DFT results

| compound | symmetry | case | theory | work function [eV] |
|---|---|---|---|---|
| Al1 La2 Si1 (010) surface | Pmc2_1 | 18.2 Å film | rev-vdW-DF2 | 3.5 |